Q: What does MS-B86bl give for VTe2 [#186] (remark: doubtful: it includes the strain energy of another functional's geometry)?
A: The formation energy is -0.36 eV per atom.

Task: estimate the HSE06 result for Sr3Fe2SnO9 [#164] (remark: doubtful: it includes the strain energy of another functional's geometry).
Answer: formation energy -2.08 eV per atom

Q: What does LDA give for Cr3FeCo4 [#139] (remark: doubtful: it includes the strain energy of another functional's geometry)?
A: The formation energy is -0.04 eV per atom.

Q: What does r²SCAN give for BaTiH4 [R-3m]?
A: The formation energy is -0.27 eV per atom.

Task: estimate the r²SCAN+rVV10 result for TaCoNiAl5 [#25].
Answer: formation energy -0.32 eV per atom

Q: What does HSE06 give for La3Au2 [#139] (remark: doubtful: it relaxed to a cell whose proportions differ from the given one's by over 8%)?
A: The formation energy is -0.63 eV per atom.

Q: What does PBEsol give for GdAgOTe [#129]?
A: The formation energy is -1.87 eV per atom.

Task: estimate the r²SCAN-L result for Hg2Mg2SeTe3 [#156].
Answer: formation energy -0.57 eV per atom

Task: estimate the r²SCAN result for LaYIn2O6 [#123].
Answer: formation energy -2.39 eV per atom

Q: What does PET-OMAD-S (machine-learned potential) give for MgCd4S3Se2 [#160]?
A: The formation energy is -0.73 eV per atom.

Q: What does MACE-MPA-0 (machine-learned potential) give for Ni8N [#225]?
A: The formation energy is 0.04 eV per atom.

Q: What does PBEsol give for PtCu [#59]?
A: The formation energy is -0.09 eV per atom.

Task: estimate the r²SCAN+rVV10 result for Hf3RhMn2Al3 [#189].
Answer: formation energy -0.49 eV per atom

Q: What does PBEsol give for Rb2NaNbO4 [#121]?
A: The formation energy is -2.15 eV per atom.

Q: What does SCAN+rVV10 give for Cd2Mg3Te5 [#119] (remark: doubtful: it includes the strain energy of another functional's geometry)?
A: The formation energy is -0.75 eV per atom.

Task: estimate the r²SCAN+D3(BJ) result for Sb4Te3 [#166].
Answer: formation energy -0.09 eV per atom

Q: What does SevenNet-0 (machine-learned potential) give for Sc6S2OSe6 [Imm2]?
A: The formation energy is -1.66 eV per atom.

Task: estimate the r²SCAN result for Au3Ga [Immm] (remark: doubtful: it includes the strain energy of another functional's geometry).
Answer: formation energy -0.07 eV per atom

Task: estimate the SCAN+rVV10 result for YSc2Se3 [#164] (remark: doubtful: it includes the strain energy of another functional's geometry).
Answer: formation energy -1.85 eV per atom

Task: estimate the WC result for LiHS [#26].
Answer: formation energy -0.79 eV per atom
Experimentally, LiHS (phase not stated) has a formation enthalpy of -60.1 kcal/mol (298 K).

Q: What does AM05 give for HfZrN2 [Pmmn] (remark: doubtful: it includes the strain energy of another functional's geometry)?
A: The formation energy is -1.85 eV per atom.

Task: estimate the r²SCAN+rVV10 result for Pb2SeS [P4/mmm].
Answer: formation energy -0.69 eV per atom

Q: What does PBEsol give for Li3PSSe3 [#8]?
A: The formation energy is -0.79 eV per atom.

Q: What does HSE06 give for Ba3MoO6 [#12]?
A: The formation energy is -2.63 eV per atom.

Task: estimate the r²SCAN result for UCoP2 [#139] (remark: doubtful: it includes the strain energy of another functional's geometry).
Answer: formation energy -0.86 eV per atom

Q: What does r²SCAN give for Ti2CoCu [#139] (remark: doubtful)?
A: The formation energy is -0.08 eV per atom.

Task: estimate the r²SCAN result for Ag8Al2P [#12].
Answer: formation energy 0.05 eV per atom

Q: What does r²SCAN+rVV10 give for SnGeSeTe [#160]?
A: The formation energy is -0.21 eV per atom.

Q: What does MACE-MPA-0 (machine-learned potential) give for La8O8Te3S [#123]?
A: The formation energy is -3.15 eV per atom.

Q: What does PBEsol give for Hg2SiS4 [#121]?
A: The formation energy is -0.40 eV per atom.

Q: What does HSE06 give for WAlSe4 [#65] (remark: doubtful: it includes the strain energy of another functional's geometry)?
A: The formation energy is -0.31 eV per atom.

Q: What does LDA give for V4Pd5Pt3 [#5] (remark: doubtful: it includes the strain energy of another functional's geometry)?
A: The formation energy is -0.42 eV per atom.